First-principles data

According to mBEEF, a La2AgSi(010) slab in P21/m, monoclinic (film thickness 4.4 Å) (remark: doubtful: it includes the strain energy of another functional's geometry) has a surface formation energy of 0.7 J/m². At the HSEsol level, a Ca3InGa(001) slab in Cmcm, orthorhombic (film thickness 10.5 Å) (remark: doubtful: it includes the strain energy of another functional's geometry) shows a surface formation energy of 0.7 J/m².